Task: estimate the DFT (PBEsol) result for a neutral nickel vacancy defect (site 1 of 2) in Ni3CoSi8 (space group Cmmm) (periodic cell with 24 atoms).
Answer: electronic density of states near the Fermi level (within about 0.4 eV) 0.291 states/eV per atom

Task: estimate the SCAN result for aurostibite (AuSb2).
Answer: electronic density of states near the Fermi level (within about 0.4 eV) 0.403 states/eV per atom

Task: estimate the DFT (PBE) result for tungsten on the titanium site in Al6MoTi (space group P4/mmm) (doped at 1 in 4, biaxially strained by -1.2% in the (001) plane).
Answer: electronic density of states near the Fermi level (within about 0.4 eV) 0.342 states/eV per atom

Task: estimate the r2SCAN meta-GGA result for SnRuBa2O6 (space group Fm-3m) (remark: doubtful).
Answer: electronic density of states near the Fermi level (within about 0.4 eV) 0.345 states/eV per atom and spin polarization P close to the Fermi level -84.09 %

Q: What does DFT-LDA give for NbMo3Se5Te3 (space group P3m1)?
A: The electronic density of states near the Fermi level (within about 0.4 eV) is 0.260 states/eV per atom and the largest atomic spin magnetic moment is 0.000 Bohr magnetons.

Task: estimate the DFT (PBE) result for tantalum on the zirconium site (site 1 of 2) in TiZr2HfSi4 (space group Pm) (25% Ta substitution).
Answer: electronic density of states near the Fermi level (within about 0.4 eV) 0.361 states/eV per atom

Q: What does DFT (PBE) give for a neutral tin vacancy defect (site 4 of 4) in SiSn (space group P1) (periodic cell with 32 atoms)?
A: The electronic density of states near the Fermi level (within about 0.4 eV) is 0.190 states/eV per atom.

Q: What does PW91 give for MgCu2-type W2Zr?
A: The electronic density of states near the Fermi level (within about 0.4 eV) is 0.498 states/eV per atom.